Computed values

MgZnSe2 [P-4m2], interstitial Mn atom, an ordered alloy | DD-RSH-CAM (remark: this charge state isn't settled) | nearest-neighbor Mn-Se distance (charge state +2) 2.50 Å | nearest-neighbor Mn-Se distance (charge state +1) 2.48 Å | nearest-neighbor Mn-Se distance (charge state -1) 2.51 Å